First-principles data

| Crystal | Space group | Case | Method | Remark | Result |
|---|---|---|---|---|---|
| hole in rutile SnO2 under strains of −1% and +1% | - | - | Our DFT code (PBEsol with a tuned U) | - | polaron binding energy 0.156 eV; migration barrier 0.390 eV; optical trap depth 1.52 eV |
| CoSn2TaS8 | Pm | anion: S | r²SCAN+rVV10 | - | reaction energy for hydrolysis to H2S -0.94 eV per H₂O |
| CaMo6Se2S6 | R-3 | - | r2SCAN meta-GGA | the magnetic order is undecided | magnetic moment 0.1 μB per atom |
| IrBO3 | R-3c | - | HSE06 hybrid DFT | - | calculated Eg 3.6 eV |
| SrAuI | R-3m | - | vdW-DF-cx | - | E_f -1.2 eV atom⁻¹ |
| Ca2ZrS4 | Imma | - | r2SCAN meta-GGA | - | calculated minimum vertical gap between the valence and conduction bands 1.81 eV |
| ErMn2Ge2 | I4/mmm | (001) surface | learned potential, on a structure that it relaxed and DFT didn't | - | ΔE_H* (MLFF energy and relaxation, not DFT-relaxed) -0.27 eV; ΔE_N* (MLFF energy and relaxation, not DFT-relaxed) -0.64 eV; adsorption energy of H relative to that of N from a machine-learned potential, on a structure relaxed with that potential rather than DFT 0.37 eV |
| LaCu2P2 | I4/mmm | - | GGA-PBEsol | - | cell volume per atom 16 A^3/atom |
| NaBiW2O8 | I-4 | - | r²SCAN+rVV10 | - | magnetic moment 0.0 μB per atom |
| H\|Ge1Si2\|CH3 at +1% strain with 11.5×10¹² electrons per cm² | - | - | Our DFT code (LDA, rigid bands) | - | Stark shift ΔEg 68 meV; gate bias 1.38 V; CET 1.71 nm |
| AgAlO2 | Pna2_1 | - | DD-r²SCANH with spin-orbit coupling | - | lowest direct band-to-band transition energy minus band gap in DD-r2SCANH 0.22 eV |
| Pt5PbP | P4/mmm | - | r2SCAN meta-GGA | - | density ρ 17.49 g/cm^3; decomposition energy (negative if stable) 45 meV atom⁻¹; energy of cohesion 5.21 eV atom⁻¹; density of states at the Fermi level 0.29 per eV per atom |
| ErNbRu2 | Fm-3m | - | GGA-PBEsol | 4f moments left out | magnetic moment 0.0 μB per atom |
| BaCa(NO3)4 | I-4 | - | r2SCAN meta-GGA | - | magnetic moment 0.0 μB per atom |
| GeH3(CN) | - | - | VASP (PBE-MBD) | - | molar volume 50.4 cm³/mol; density ρ 2.02 g/cm^3 |
| 4H-SiC crystal grown in hydrogen (10^−1 bar, 1950 °C, anion share 0.9) with Al incorporated at 10^18.8 cm⁻³ | - | - | VASP (PBEsol) | hydrogen from H2 or its compound with the anion, whichever gives it the lower chemical potential | log10 of the p-type carrier density in 1/cm³ 18.08; decimal logarithm of the compensation charge density in cm⁻³ 14.31; supersaturation Δμ -1.19 eV |